Within r²SCAN with HSE06 band edges, Re at the Ga position in luzonite AlAs4Ga3 (ordered alloy) (remark: spin-orbit coupling matters here, and is left out; less sure for a partly filled d or f shell; a charge may not be stable) is found to have a (2+/+) double donor level above the valence band of 0.03 eV, a (2+/+) double donor level below the conduction band of 1.65 eV, a (0/-) acceptor level above the valence band of 1.63 eV and a (0/-) acceptor level below the conduction band of 0.04 eV.

Pd in an interstitial position in MgSe2Zn [P-4m2, #115] (ordered alloy) was studied in G0W0@r²SCAN + r²SCAN+rVV10 relaxation energies (remark: a lower state may be missing; less sure for a partly filled d or f shell; the host's gap may be too narrow; not converged with the cell's size; not checked against measurements), where its (+/0) donor level above the valence band equals 1.08 eV.